Benchmark for Zn4InFeO7 (P63/mmc)

Lattice constant a
- lab: 3.294 Å ((1,4)-type)
- calculated, PBE+U: 3.342 Å

Lattice constant c
- lab: 32.99 Å ((1,4)-type)
- calculated, PBE+U: 33.48 Å